Calculated properties

1. solid Ti(C5H5)(C3H3N2)Cl2 (C3H3N2 has SMILES c1cn[n-]c1), molecular crystal, space group Pbca, 8 formula units per primitive cell: r²SCAN-D4//rev-vdW-DF2 (remark: the same calculation in rev-vdW-DF2 missed its lab check on differences between like compounds) static-lattice sublimation energy 98.7 kJ/mol, subl. enthalpy (298 K, ΔE_static − 2RT approximation) 93.7 kJ/mol, D4 dispersion correction to the static sublimation energy 52.3 kJ/mol
2. sublimation 1/2 Ti2(OiPr)4Cl4(s) → TiC6Cl2H14O2(g), molecular crystal, space group P21/c, 2 formula units per primitive cell: rev-vdW-DF2 (remark: this method missed its lab check on differences between like compounds; this functional's sublimation energies depend on the pseudopotentials) static-lattice sublimation energy 109.3 kJ/mol, heat of sublimation at 298 K 104.1 kJ/mol
3. sublimation of In₂I₆, molecular crystal, space group P21/c, 2 formula units per primitive cell, hypothetical packing copied from the Ga analogue: r²SCAN-D4//rev-vdW-DF2 (remark: the same calculation in rev-vdW-DF2 missed its lab check on differences between like compounds; the real compound may be bridged, and far less volatile) static-lattice sublimation energy 104.1 kJ/mol, heat of sublimation at 298 K 99.1 kJ/mol, D4 dispersion correction to the static sublimation energy 65.7 kJ/mol
4. solid Cu4(C9H18N3)2(hmds)2 (C9H18N3 has SMILES CCN(CC)C(=[N-])N1CCCC1), molecular crystal, space group P-1, 1 formula unit per primitive cell: r²SCAN-D4//rev-vdW-DF2 (remark: the same calculation in rev-vdW-DF2 missed its lab check on differences between like compounds) static-lattice sublimation energy 200.7 kJ/mol, subl. enthalpy (298 K, ΔE_static − 2RT approximation) 195.8 kJ/mol, D4 dispersion correction to the static sublimation energy 143.5 kJ/mol
5. solid Ru(C5Me5)(C5H7N2) (C5H7N2 has SMILES Cc1cc(C)[n-]n1), molecular crystal, space group P212121, 4 formula units per primitive cell: r²SCAN+rVV10//rev-vdW-DF2 (remark: the same calculation in rev-vdW-DF2 missed its lab check on differences between like compounds) static-lattice sublimation energy 127.3 kJ/mol, heat of sublimation at 298 K 120.7 kJ/mol
6. solid Zn(C11H25NPSe)2 (C11H25NPSe has SMILES CC(C)N=P([Se-])(C(C)(C)C)C(C)(C)C), molecular crystal, space group P21: r²SCAN-D4//rev-vdW-DF2 (remark: the same calculation in rev-vdW-DF2 missed its lab check on differences between like compounds) static-lattice sublimation energy 132.2 kJ/mol, heat of sublimation at 298 K 130.0 kJ/mol, D4 dispersion correction to the static sublimation energy 94.4 kJ/mol
7. sublimation Ga2(OSiMe3)2Cl4(s) → Ga2(OSiMe3)2Cl4(g), molecular crystal, space group P21/c, 2 formula units per primitive cell, hypothetical packing copied from the Al analogue: r²SCAN+rVV10//rev-vdW-DF2 (remark: the same calculation in rev-vdW-DF2 missed its lab check on differences between like compounds) static-lattice sublimation energy 106.7 kJ/mol, heat of sublimation at 298 K 102.0 kJ/mol
8. sublimation Cu2(iPr-amd)2(s) → Cu2(iPr-amd)2(g), molecular crystal, space group C2/c, 4 formula units per primitive cell: rev-vdW-DF2 (remark: this method missed its lab check on differences between like compounds; this functional's sublimation energies depend on the pseudopotentials) static-lattice sublimation energy 143.6 kJ/mol, heat of sublimation at 298 K 139.9 kJ/mol, negative of the intermolecular lattice energy 146.9 kJ/mol, molecular relaxation energy (gas-phase minimum minus isolated molecule at its crystal geometry) -3.3 kJ/mol